First-principles data

Sr2CdO3 [Imm2], +2.4% biaxial strain in the (001) plane by r²SCAN → atomic volume 16.3 A^3/atom
ordered SnS<sub>0.4</sub>Se<sub>0.2</sub>Te<sub>0.4</sub> [C2/m, monoclinic] by r²SCAN → frequency of the lowest Γ-point optical mode (negative values denote imaginary frequencies) -78.30 cm^-1
ScZrN [P3m1, trigonal] by HSE → atomic volume 16.1 A^3/atom
L12 AlCu3 [Pm-3m] by r²SCAN (remark: without LO-TO splitting) → highest Γ-point phonon frequency 304 cm^-1
CuBC<sub>4</sub>N<sub>4</sub> (copper(I) tetracyanoborate) [P-43m, cubic] by r²SCAN → atomic volume 15.6 A^3/atom
Ti<sub>3</sub>Co [Immm, orthorhombic] by PET-OMat-S (machine-learned potential) → atomic volume 14.9 A^3/atom
CdHgIn2F10 [P-1] by GGA-PBEsol → frequency of the lowest Γ-point optical mode (negative values denote imaginary frequencies) 47.41 cm^-1, ⟨ε<sub>∞</sub>⟩ 2.611, mean long-wavelength refractive index 1.616
MoIr<sub>2</sub>Al [P4/mmm, tetragonal], in the unit cell of MoNi<sub>2</sub>Al by HSE (remark: without LO-TO splitting) → highest Γ-point phonon frequency 473 cm^-1